DFT results

1. wurtzite AlN (space group P63mc), Be on Al's site next to interstitial H, charge -1, spin 1/2, about Cs symmetry, nucleus: Al with 4 N at 1.87 to 1.91 Å, 3.86 Å from the atom with the most spin, mean of 2 alike: HSE06 (remark: this charge is never the stable one; the isotropic part lacks core polarization) smallest-magnitude principal component of A(²⁷Al) 41.0 MHz, principal ²⁷Al hyperfine coupling of second-largest magnitude 41.1 MHz, largest-magnitude principal component of A(²⁷Al) 52.0 MHz
2. alpha-Al2O3 (space group #167), Be incorporated on the Al sublattice (BeAl), charge +2, spin 3/2, about C3 symmetry, nucleus: Al with 6 O at 1.83 to 2.00 Å, 1.9 Å from the atom with the most spin, mean of 3 alike: HSE06 (remark: the isotropic part lacks core polarization) smallest-magnitude principal component of A(²⁷Al) -7.31 MHz, principal ²⁷Al hyperfine coupling of second-largest magnitude -8.56 MHz, largest-magnitude principal component of A(²⁷Al) -8.93 MHz